Computed values

[phonons at Γ and the response to a field (r²SCAN+rVV10)] rucklidgeite (PbBi2Te4) [R-3m], temperature: 600, bands: hse06, carriers: holes, doping: 19: static dielectric constant ε_s (AMSET input) = 87.9, effective polar optical phonon energy = 15 meV
[phonons at Γ and the response to a field (r²SCAN+rVV10)] CaSc2Te4 [C2/m, monoclinic], temperature: 300, bands: hse06, carriers: holes, doping: 19: static dielectric constant ε_s (AMSET input) = 16.4, effective polar optical phonon energy = 29 meV
[phonons at Γ and the response to a field (r²SCAN)] Cu2HgSiSeS3 [Cm]: static dielectric constant ε_s (AMSET input) = 13.8, effective polar optical phonon energy = 18 meV
[phonons at Γ and the response to a field (r²SCAN+rVV10)] TlSbO3 [R-3, rhombohedral], temperature: 300, carriers: holes, doping: 19: static dielectric constant ε_s (AMSET input) = 10.6, effective polar optical phonon energy = 33 meV
[phonons at Γ and the response to a field (r²SCAN+rVV10)] Cu2In2Te3S [C2]: static dielectric constant ε_s (AMSET input) = 14.0, effective polar optical phonon energy = 23 meV
[phonons at Γ and the response to a field (r²SCAN)] chalcopyrite MgSiP2 [I-42d]: static dielectric constant ε_s (AMSET input) = 10.1, effective polar optical phonon energy = 55 meV
[phonons at Γ and the response to a field (r²SCAN+rVV10)] Rb3Ag3P2 [R-3m, rhombohedral]: static dielectric constant ε_s (AMSET input) = 10.6, effective polar optical phonon energy = 14 meV
[phonons at Γ and the response to a field (r²SCAN+U)] huanzalaite (MgWO4): static dielectric constant ε_s (AMSET input) = 13.3, effective polar optical phonon energy = 78 meV
[phonons at Γ and the response to a field (r²SCAN)] ScAlCO [P63mc], temperature: 300, bands: hse06, carriers: electrons, doping: 19: static dielectric constant ε_s (AMSET input) = 19.1, effective polar optical phonon energy = 77 meV
[phonons at Γ and the response to a field (r²SCAN+rVV10)] PbSb2Te4 [R-3m, rhombohedral]: static dielectric constant ε_s (AMSET input) = 156.3, effective polar optical phonon energy = 17 meV
[phonons at Γ and the response to a field (r²SCAN)] chalcopyrite CuAlSe2 [I-42d, tetragonal], temperature: 600, bands: hse06, carriers: holes, doping: 19: static dielectric constant ε_s (AMSET input) = 8.9, effective polar optical phonon energy = 40 meV
[phonons at Γ and the response to a field (r²SCAN)] spinel Mg2GeO4: static dielectric constant ε_s (AMSET input) = 8.0, effective polar optical phonon energy = 86 meV